First-principles data

LaCoO3 (space group R-3c), -1% biaxial strain in the (0001) plane by DFT (LDA) → mean density of states in a window of roughly ±0.2 eV centred on E_F 0.647 states/eV per atom